{"compound": "hafnium(IV) silicate (HfSiO₄)", "space_group": "I4₁/amd", "system": "(F_O + Si_Hf) complex, charge +2, spin 1/2, about C1 symmetry, nucleus: O with 1 Si at 1.57 Å and 1 Hf at 2.06 Å, 2.55 Å from the atom with the most spin", "method": "HSE06", "p contribution to the site's PAW-sphere spin magnetisation [electrons]": 0.082}
{"compound": "monoclinic zirconium oxide", "space_group": "P2₁/c", "system": "vanadium atom occupying a Zr lattice site, charge +2, spin 1/2, about C1 symmetry, nucleus: O with 1 V at 1.71 Å and 2 Zr at 2.28 to 2.45 Å, 2.6 Å from the atom with the most spin", "method": "HSE06", "remark": "a lower, rearranged state exists", "p contribution to the site's PAW-sphere spin magnetisation [electrons]": 0.021}
{"compound": "monoclinic gallia", "system": "point defect Li_Ga, charge 0, spin 1, on the Ga site with 4 O at a mean 1.84 Å, about C1 symmetry, nucleus: O with 2 Ga at 1.89 to 2.01 Å and 1 Li at 1.94 Å, 2.98 Å from the atom with the most spin", "method": "HSE06", "p contribution to the site's PAW-sphere spin magnetisation [electrons]": 0.675}
{"compound": "wurtzite aluminium nitride", "system": "point defect Ir_Al, charge -1, spin 3/2, about C3v symmetry, nucleus: N with 3 Al at 1.84 to 1.85 Å and 1 Ir at 2.14 Å, 2.14 Å from the atom with the most spin, mean of 3 alike", "method": "HSE06", "p contribution to the site's PAW-sphere spin magnetisation [electrons]": 0.091}
{"compound": "α-gallium mononitride", "system": "(F_N + Mn_Ga) complex, charge -1, spin 5/2, about C1 symmetry, nucleus: N with 3 Ga at 1.89 to 1.92 Å and 1 Mn at 2.09 Å, 2.09 Å from the atom with the most spin", "method": "HSE06", "p contribution to the site's PAW-sphere spin magnetisation [electrons]": 0.021}
{"compound": "theta-aluminium oxide", "system": "(v_Al + Hᵢ) complex, charge 0, spin 1, on the Al site with 4 O at a mean 1.77 Å, about C1 symmetry, nucleus: O with 4 Al at 1.80 to 2.03 Å, 2.64 Å from the atom with the most spin", "method": "HSE06", "p contribution to the site's PAW-sphere spin magnetisation [electrons]": 0.026}
{"compound": "ordered Hf₀.₅Zr₀.₅O₂", "space_group": "Pc", "system": "(C_O + Y_Zr) complex, polar orthorhombic phase, Hf and Zr in alternate (001) planes, charge 0, spin 1/2, on the O site with 2 Hf and 1 Zr at a mean 2.11 Å, about C1 symmetry, nucleus: O with 1 Zr at 2.00 Å, 1 Hf at 2.05 Å and 1 Y at 2.28 Å, 2.81 Å from the atom with the most spin", "method": "HSE06", "remark": "this charge is never the stable one", "p contribution to the site's PAW-sphere spin magnetisation [electrons]": 0.009}
{"compound": "zircon-type ZrSiO₄", "system": "(La_Zr + La_Zr) complex, charge -1, spin 1/2, about Cs symmetry, nucleus: O with 1 Si at 1.61 Å, 1 Zr at 2.09 Å and 1 La at 2.49 Å, 4.53 Å from the atom with the most spin", "method": "HSE06", "p contribution to the site's PAW-sphere spin magnetisation [electrons]": 0.047}
{"compound": "hexagonal boron nitride", "system": "(Si_B + v_B) complex, at the measured lattice, charge -1, spin 1/2, about C1 symmetry, nucleus: N with 3 B at 1.43 to 1.47 Å, 2.43 Å from the atom with the most spin", "method": "HSE06", "p contribution to the site's PAW-sphere spin magnetisation [electrons]": 0.021}
{"compound": "ferroelectric orthorhombic hafnium dioxide", "system": "(Si_Hf + Si_Hf) complex, charge -1, spin 1/2, about C1 symmetry, nucleus: O with 3 Hf at 2.05 to 2.19 Å, 2.74 Å from the atom with the most spin", "method": "HSE06", "remark": "this charge is never the stable one; the electron may be partly the host's own", "p contribution to the site's PAW-sphere spin magnetisation [electrons]": 0.013}
{"compound": "tetragonal SrTiO3", "space_group": "I4/mcm", "system": "vanadium (V, which isn't a vacancy) on Ti's site, charge -1, spin 1, about C1 symmetry, nucleus: O with 1 Ti at 1.84 Å, 1 V at 2.03 Å and 2 Sr at 2.67 to 2.69 Å, 2.03 Å from the atom with the most spin", "method": "HSE06", "remark": "some of the distortion may be the host's own", "p contribution to the site's PAW-sphere spin magnetisation [electrons]": -0.003}
{"compound": "rutile germanium oxide", "system": "(Si_Ge + v_O) complex, charge +1, spin 1/2, about C2v symmetry, nucleus: O with 3 Ge at 1.88 to 1.90 Å, 1.9 Å from the atom with the most spin, mean of 4 alike", "method": "HSE06", "remark": "this charge is never the stable one", "p contribution to the site's PAW-sphere spin magnetisation [electrons]": 0.024}